r2SCAN run on tetragonal V-Ni compound VNi8 in I4/mmm finished: heat of formation = -0.09 eV/atom
PBEsol run on BaTiRuO6 in P-31m finished: heat of formation = -2.12 eV/atom